First-principles data

Q: What does r2SCAN give for 4H-SiC (P63mc) with Sb on 1.56% of the C sites (7.6×10²⁰ cm⁻³) (periodic array of neutral dopants, site beside 4 Si (hexagonal), at the undoped r2SCAN lattice, site symmetry 3m, no spin-orbit coupling) (remark: the same calculation in HSE06 missed its lab check; another form is close in energy, and other methods may prefer it)?
A: The calculated change in the band gap (undoped host with as many electrons in jellium) is -0.006 eV, the optical effective mass (undoped host with as many electrons in jellium) is 0.420 m_e and the unscreened plasma energy (undoped host with as many electrons in jellium) is 1.58 eV.

Task: estimate the r2SCAN-D4//ωB97X-D3(BJ) result for the gas-phase dissociative electron attachment e⁻ + n-Si4H10 → SiH3SiHSiH2SiH3⁻ + H (parent molecule: tetrasilane) (remark: not checked against measurements).
Answer: thermochemical threshold energy at 0 K 1.27 eV

Task: estimate the HSE06 ΔSCF on r2SCAN+rVV10 geometries result for an N atom (in C2H6N; bonded to 2 C, and to Hf of the surface) of reacted SiMe2(NMe2)2 (split into C4H12NSi (on Hf and O) and C2H6N (on Hf)) on bare m-HfO2(-111) surface (coverage 0.76 per nm²) (remark: not checked against measurements; other products may be lower).
Answer: core-level N 1s binding-energy shift (relative to N bonded to 2 C and Si in gaseous SiMe2(NMe2)2) -1.29 eV

Task: estimate the G0W0 from r2SCAN + r2SCAN relaxation energies result for scandium-site germanium in cubic Sc2O3 (on the 8a site with 6 O neighbours at a mean 2.12 Å) (remark: the host's gap may be too narrow; not converged with the cell's size; not checked against measurements).
Answer: transition level above valence band (+1/-1) 4.57 eV

Task: estimate the LC-ωPBE-D3(BJ)/SMD//B3LYP-D4 result for aqueous acid attack by H3O⁺ on cluster-modeled SiO2 (Si(OSiH3)2Cl-OSiH3) with hydrolytic Si-O bond rupture (3 further explicit waters, etchant at 1 mol/L, a second alternative to the lowest path found, associative path) (remark: this method missed its lab check; probably too high, as the hydronium must stay beside the bond).
Answer: Gibbs energy barrier at 25 °C (largest rise from the reactants or any minimum reached first) 124.6 kJ/mol

Task: estimate the transition-state theory on PBE0-D3(BJ) result for the gas-phase reaction Mo(OiPr)6 + H2O → Mo(OH)(OiPr)5 + iPrOH (remark: not checked against measurements; the barrier from the reactants' complex may be much higher).
Answer: log10 of the rate per molecule in s⁻¹ under 100 Pa of the co-reactant (200 °C) -7.6, log10 of the rate per molecule in s⁻¹ under 100 Pa of the co-reactant (300 °C) -6.1 and log10 of the rate per molecule in s⁻¹ under 100 Pa of the co-reactant (400 °C) -5.1

Q: What does transition-state theory on rev-vdW-DF2//r2SCAN+rVV10 give for the reaction MoCl5 → MoCl4* + Cl* at a full inhibitor layer of bis(dimethylamino)dimethylsilane (bound by SiMe2(NMe2)2 → SiC4H12N* + C2H6N*; 1.1 per nm²), less one molecule per cell, on TiN (100), bare (1.78 nm² cell, gas at 10 Pa) (remark: not checked against measurements; the product can fall back, so it assumes a further step that takes 1 s; with estimated vibrations)?
A: The log10 of the net rate per site in s⁻¹, ignoring competing reactions (250 °C) is 2.9, the log10 of the net rate per site in s⁻¹, ignoring competing reactions (400 °C) is 2.4 and the log10 of the net rate per site in s⁻¹, ignoring competing reactions (550 °C) is 2.0.

Q: What does LAK on r2SCAN geometries give for an O atom (neighbours Ga at 1.82 Å (which has 4 O), Zn at 1.95 Å (4 O), Zn at 1.97 Å (4 O); 5.86 Å from the defect) at an O vacancy (charge +1; the missing O was bonded to 2 Ga and 1 Zn; nearest metals Ga at 1.1 Å, Zn at 2.1 Å, Ga at 2.8 Å, Ga at 3.0 Å and Ga at 3.2 Å) in amorphous InGaZnO4 (remark: not checked against measurements; a learned potential made the glass; this form is never the stable one in HSE06)?
A: The isotropic ¹⁷O hyperfine coupling is -56.2 MHz, the principal ¹⁷O hyperfine value (smallest in size) is -47.3 MHz, the principal ¹⁷O hyperfine value (middle in size) is -47.5 MHz and the principal ¹⁷O hyperfine value (largest in size) is -73.7 MHz.

Q: What does rev-vdW-DF2 give for one Sb atom filling a single Ti vacancy 1.3 Å beneath the Al-terminated (110) facet of Al3Ti (Sb relaxes off the site) (remark: this method missed its lab check on pure metals)?
A: The substitution energy (Sb taken from gaseous SbH3 minus 3/2 H2, Ti returned to solid Ti) is 0.15 eV and the segregation energy (from the like site 4.0 Å deep, negative if this site is favored) is -0.68 eV.

Task: estimate the transition-state theory on r2SCAN+rVV10 result for the reaction [C2H5O]* + Ru(EtCp)2 → EtCp* + [C2H5O]Ru(EtCp) (Ru(EtCp)2 = bis(ethylcyclopentadienyl)ruthenium) at a full inhibitor layer of ethanol (bound by EtOH + OH* → C2H5O* + H2O; 4.1 per nm²), less one molecule per cell, on amorphous TiO2 with 4.1 OH per nm² (1.46 nm² cell, gas at 10 Pa) (remark: not checked against measurements; from a constrained structure, not a true saddle; one patch of a glass that a learned potential made; the constraint may raise the top; the products lie above the transition state; with estimated vibrations).
Answer: log10 of the prefactor of the reaction from the adsorbed state in s⁻¹ (250 °C) 12.7 and log10 of the rate constant of the reaction from the adsorbed state in s⁻¹ (250 °C) -12.5

Task: estimate the ωB97M-V/C-PCM//B3LYP-D4 result for the aqueous cleavage of the In-O bond of In(OH)2(H2O)-OZn(OH)(H2O)2 (a cluster model of an oxide of In, Ga, Zn or Sn, such as IGZO or ITO) by HCl (3 further explicit waters, etchant at 1 mol/L, its parts already together, a path on which the metal first binds the new group) (remark: this method missed its lab check; the change with temperature is unreliable; the metal has fewer neighbors than in many solids, so may react far more easily than its film; the metal may hold too few waters; ωB97M-V's barriers on metals are below measured ones; forms with a further bridge, which can be much lower, were left out).
Answer: log10 of the Eyring rate per bond in s⁻¹ (80 °C, 1 mol/L of preassociated etchant) 7.6

Q: What does transition-state theory on r2SCAN+rVV10 give for a single Cl adatom on Al(111) (remark: this method missed its lab check on barriers; only a scale, as the barrier is under 3 kT)?
A: The rate per path of hopping in the easiest direction (400 °C) is 9.1e+10 s⁻¹.

Q: What does optB88-vdW on rev-vdW-DF2 geometries give for an ordered monolayer of the thiol C6H6S (R-SH → RS* + H*, R = phenyl, H* on a surface anion) on bare monoclinic ZrO2(-111) (4.51 molecules per nm², 2 per cell) (remark: not checked against measurements; protons moved, so the layer isn't quite the equation's product)?
A: The reaction energy per molecule (from the uncoated surface and the gas, negative if favourable) is -1.49 eV.

Task: estimate the r2SCAN+rVV10 result for polar orthorhombic (Pca21) ZrO2 with Y on 6.25% of the cation sites and compensating vacancies on 1.56% of the O sites ((001) film at -3% biaxial strain, one quasi-random Zr30Y2O63 cell, uniform polarization reversal with oxygen crossing the cation planes, through Pbcm).
Answer: volume per cation site (at the transition state) 32.80 Å³ and calculated band gap (at the transition state) 3.46 eV

Q: What does transition-state theory on r2SCAN+rVV10 give for tricarbonyl(trimethylenemethane)ruthenium adsorbed on a full inhibitor layer of acetylacetone (enol) (bound by Hacac → C5H7O2* + ½ H2; 3.3 per nm²) on bare (110) face of molybdenum (1.54 nm² cell) (remark: not checked against measurements; with estimated vibrations)?
A: The log10 of the rate constant of molecular desorption in s⁻¹ (150 °C) is 12.4.

Task: estimate the HISS result for a threefold-coordinated Ge with two Si and one Ge neighbours and an unpaired dangling bond, near SiO2 on relaxed Si0.5Ge0.5(001) (1.4 Å into the Si0.5Ge0.5 from interface 1, total charge 0, reaction: Ge• + H2 → Ge-H + H) (remark: one path at one site in one model; the released atom ends up bonded, not free; an end point may not be fully relaxed; the same calculation in HSE06 missed its lab check).
Answer: forward barrier 1.36 eV, reverse barrier 0.96 eV and reaction energy (final less initial state) 0.40 eV

Q: What does r2SCAN+rVV10 + harmonic transition-state theory on rescaled r2SCAN geometries and vibrations give for Cl_i migration in cubic Pt (Fm-3m) (under 1 bar each of HCl and H2, as if the solution stayed dilute and no compound formed) (remark: not checked against measurements; run without spin, though r2SCAN would give the crystal moments; the small cell strains the interstitial, raising its energy; the small cell strains the saddle, raising its energy)?
A: The log10 of the permeability in atoms/(m s) (100 °C) is -80.6, the log10 of the permeability in atoms/(m s) (400 °C) is -37.0 and the log10 of the permeability in atoms/(m s) (800 °C) is -16.7.

Task: estimate the PBE0-D3(BJ) result for the gas-phase reaction Se(NEtMe)2 → Se(NHMe)(NEtMe) + C2H4.
Answer: magnitude of the transition state's imaginary frequency 1091 cm-1, C-H distance in the transition state (breaking bond) 1.708 Å, N-C distance in the transition state (breaking bond) 1.547 Å and N-H distance in the transition state (forming bond) 1.148 Å

Q: What does LDA give for Ga-doped wurtzite Al0.67Sc0.33N with Ga on 8.33% of cation sites ((0001) film at +1% biaxial strain, one quasi-random Al28Sc16Ga4N48 cell, single domain) (remark: not checked against measurements)?
A: The elastic constant C11 is 301 GPa, the elastic constant C12 is 155 GPa, the elastic constant C13 is 138 GPa, the elastic constant C33 is 167 GPa and the elastic constant C44 is 106 GPa.

Task: estimate the LAK on r2SCAN geometries result for a Zn atom (bonded to 3 O; to 4 O without the defect; 1.80 Å from the defect) at an O vacancy (charge 0; the missing O was bonded to 2 Ga and 1 Zn; nearest metals Ga at 1.6 Å, Ga at 1.7 Å, Zn at 1.8 Å, Ga at 3.7 Å and Zn at 3.9 Å) in amorphous oxide with a metal composition of In:Ga:Zn = 1:3:2 (remark: such values missed their lab check; a learned potential made the glass).
Answer: quadrupole coupling C_Q of ⁶⁷Zn 9.5 MHz

Q: What does r2SCAN ΔSCF on r2SCAN+rVV10 geometries give for an F atom (bonded to C, and to Si of the surface) of intact adsorbed CH3F on p(2×2) asymmetric-dimer reconstruction of clean Si(100) (coverage 0.85 per nm²) (remark: not checked against measurements; less sure, as electrons probably drifted into a level that the hole pulls down)?
A: The core-level F 1s binding-energy shift (relative to F bonded to C in gaseous CH3F) is -0.35 eV and the final-state (screening) part of the F 1s shift (relative to F bonded to C in gaseous CH3F) is -3.40 eV.

Q: What does r2SCAN+rVV10//rev-vdW-DF2 give for the reaction Ta((CH3)3CN)(N(CH3)2)3(NH)* → Ta((CH3)3CN)(HN(CH3)2)(N(CH3)2)2N* on N-terminated ε-TaN(10-11) (remark: the same calculation in rev-vdW-DF2 missed its lab check)?
A: The activation barrier from the adsorbed reactant is 1.25 eV.

Q: What does rev-vdW-DF2 give for solid Co(C9H15O2)3 (C9H15O2 has SMILES CCCCC(C(C)=O)=C(C)[O-]) (molecular crystal, space group P-1, 2 formula units per primitive cell)?
A: The density is 1.317 g/cm³ and the lowest optical phonon wavenumber at Γ is 26 cm-1.

Q: What does harmonic transition-state theory on rev-vdW-DF2 give for the reaction CCHCHCHCHC* + O* → CCHCHCCHC* + OH* on the Ru(0001) surface (remark: this method missed its lab check on barriers)?
A: The log10 of the forward rate constant in s⁻¹ (200 °C, per site at unit coverages) is -1.2, the log10 of the forward rate constant in s⁻¹ (300 °C, per site at unit coverages) is 1.4, the log10 of the forward rate constant in s⁻¹ (400 °C, per site at unit coverages) is 3.3 and the log10 of the backward rate constant in s⁻¹ (300 °C, per site at unit coverages) is 4.0.